Calculated properties

rhombohedral CaPdF6 (No. 166)
functional: r2SCAN shifted to the HSE06 gap
direct-transition absorption onset at α = 1 × 10⁴ cm⁻¹: 4.48 eV
calculated onset–gap separation (E_onset − E_gap): 0.33 eV
direct-transition absorption onset at α = 10 × 10⁴ cm⁻¹: 5.75 eV
α at 589 nm (direct transitions only): 0.00 per μm
ideal solar conversion efficiency of a 0.5 micron thick PV cell without phonon-assisted absorption: 0.0 %

K2Zn3F8 (C2/m)
functional: DFT (r2SCAN)
m_e* along b: 0.53 m_0
electron mass parallel to the c-axis: 0.55 m_0
electron effective mass perpendicular to the bc plane: 0.65 m_0